Calculated properties

According to r²SCAN+SOC, La2Cu2GeSn (space group P-6m2) (remark: doubtful: it includes the strain energy of another functional's geometry) has an energy of formation of -0.69 eV per atom.